DFT results

Crystal & Symmetry & System & Functional & Remark & Density of states within about 0.4 eV of the Fermi level [states/eV per atom] \\
\hline
tetragonal SrPd$_2$P$_4$ & No. 139 & - & LDA & - & 0.232 \\
trigonal ZrRuP & No. 157 & $\mathrm{Sb_{P}}$ (next to 3 Ru and 6 Zr), 1 in every 9 substituted & LAK & doubtful: the average over energy may be far from the value at the Fermi level itself, and can even change the other way & 0.447 \\
CaAgAl6 & P4/mmm & Ga substituting for Al (4-fold site), 1 in 24 & HSEsol+SOC & - & 0.218 \\
D019 Mg3Y & P63/mmc & - & LDA & - & 0.793 \\
orthorhombic La$_2$InGe & No. 38 & neutral $\mathrm{In_{La}}$ (next to 3 Ge and 4 In), 28-atom supercell & r2SCAN & - & 0.732 \\
ZrPtPdIn & F-43m & neutral Pd vacancy, 32-atom cell & r2SCAN & - & 0.563 \\
TiCoAl2 & P4/mmm & - & r2SCAN & - & 0.679 \\
tetragonal Ru$_3$CoNi$_2$Al$_6$ & No. 139 & neutral $\mathrm{Al_{Ru}}$ (site 2 of 2), 24-atom supercell & PBEsol & - & 0.368 \\
hexagonal Nb$_4$ZnAlC$_2$ & No. 187 & $\mathrm{W_{Nb}}$ (site 1 of 2), 1 in every 16 substituted & HSE06 & - & 0.355 \\
tetragonal SrPd$_2$InSi & No. 129 & - & MS-B86bl & - & 0.512 \\
tetragonal Pd$_2$CuAl$_4$ & No. 123 & $\mathrm{Ge_{Al}}$, 1 in every 16 substituted & HISS & - & 0.234 \\
orthorhombic ordered Zr$_{0.5}$Ti$_{0.5}$TaN$_2$ & No. 25 & neutral $\mathrm{Ta_{Ti}}$, 32-atom supercell & optB88-vdW & - & 0.359 \\
orthorhombic Pd$_2$B & No. 58 & $\mathrm{In_{Pd}}$, 1 in every 16 substituted & HSE06 & - & 0.188 \\
tetragonal Nb$_5$Si$_3$ & No. 140 & $\mathrm{Sc_{Nb}}$ (site 3 of 3), 10% Sc-doped & HISS & - & 0.239 \\
tetragonal Mg$_3$Pt$_{12}$Bi & No. 123 & - & mBEEF & - & 0.630 \\
tetragonal Ca$_4$Ni$_3$Bi$_8$ & No. 115 & neutral $\mathrm{V_{Bi}}$ (site 1 of 4), 30-atom supercell & r²SCAN+rVV10 & doubtful: the cells may differ in a second way, such as a distortion that only some of them made, so their differences needn't come from the stated change & 0.550 \\